Calculated properties

[r2SCAN+rVV10] amorphous MgSiO3, reaction Mg-O + H2 → Mg-H + H-O of one molecule with one Mg-O bond, at one 1.99 Å bond picked as typical, with the attacked Mg bonded to 5 O, and the leaving O to 1 Si and 2 Mg at angles of 121° and 145° to the bond, in the product (remark: a learned potential made the glass; other bonds change too; the attacked bond doesn't fully break): Bader charge of the attacked Mg = 1.69 e, Bader charge of the leaving O = -1.54 e, Bader charge of the molecule's attacking H = -0.73 e, Bader charge of the transferred H = 0.65 e